## AlAs2In3P2 (space group #5)
PBEsol0 results
calculated lowest direct bandgap: 1.849 eV

## SrTe3Zr (space group #194), on the lattice of BaZrTe3
PBE results
mean NN distance: 3.108 Å
average distance from the Sr site to its 12 nearest neighbors: 3.915 Å

## AlPd (space group #166)
PBEsol results
volume per atom: 14.5 Å3/atom

## Ge2SSe (space group #166)
LDA results
remark: without LO-TO splitting
highest optical phonon frequency at Γ: 203 cm^-1